HSE06 on r2SCAN geometries gives a Zn atom (bonded to 5 O; 3.78 Å from the defect) at an O vacancy (charge 0; the missing O was bonded to 2 In, 1 Ga and 1 Zn; nearest metals Ga at 2.2 Å, Zn at 2.2 Å, In at 2.3 Å, In at 2.6 Å and In at 3.0 Å) in amorphous In-Ga-Zn oxide (In:Ga:Zn = 2:1:1) (remark: such values missed their lab check; a learned potential made the glass; includes a lasting rearrangement of the glass; the sign means little, as η is near 1) a ⁶⁷Zn NQCC (C_Q) of -26.8 MHz.